Simulation summary

We ran r²SCAN+rVV10 on an M-phase (P21/c) Hf0.5Zr0.5O2 (111) film with 6 layers of metal ions and vacuum on both sides (Hf/Zr alternating plane by plane, clean surfaces, 2 substitutional Gd at Hf sites with 1 O vacancy in a 49 Å² lateral cell, dopants in the second cation layer from the surface) (remark: this method missed its lab check) and found that its segregation energy from the film's middle (negative if favorable) is -0.631 eV per Gd.

When a Fe_i center in cubic MgZn3Se4 (space group No. 215) (alloy with an ordered atomic arrangement) is calculated with r2SCAN meta-GGA, the distance from the Fe atom to its nearest neighbour, Se (charge +3) is 2.42 Å, the distance from the Fe atom to its nearest neighbour, Se (charge +2) is 2.48 Å, the distance from the Fe atom to its nearest neighbour, Se (charge +1) is 2.35 Å and the distance from the Fe atom to its nearest neighbour, Se (charge 0) is 2.35 Å.